DFT results

When Re2Fe3Si8 (I41/a) is calculated with r²SCAN, the volume is 13 Å³/atom.
When Cu$_2$CmBS$_4$ (P3$_1$21) is calculated with r²SCAN, the volume is 17 Å³/atom.
We ran r²SCAN on TiGaScMgO$_6$ (R3) and found that its volume is 10 Å³/atom.
We ran r²SCAN on Al$_4$ZnNi (P4/mcc) and found that its volume is 15 Å³/atom.
When K$_2$C$_3$O$_6$ (C2/c) is calculated with HSE, the volume is 19 Å³/atom.
We ran r²SCAN on Nb$_6$HfBaK$_3$Rb$_3$O$_{21}$ (P1) and found that its volume is 13 Å³/atom.
When Ga$_4$Mg (P$\bar{3}$m1) is calculated with r²SCAN+rVV10, the volume is 18 Å³/atom.
When ordered Cd$_{0.25}$Zn$_{0.75}$Se (P6$_3$mc) is calculated with r²SCAN+rVV10, the volume is 24 Å³/atom.
When GaBe$_2$C (P$\bar{3}$m1) is calculated with r²SCAN, the volume is 10 Å³/atom.
We ran r²SCAN on MoVLiN$_3$ (P6$_3$mc) and found that its volume is 9 Å³/atom.
When AlBS$_3$ (Cc) is calculated with r²SCAN, the volume is 20 Å³/atom.
We ran r²SCAN on GaNiMg$_2$ (F$\bar{4}$3m) and found that its volume is 15 Å³/atom.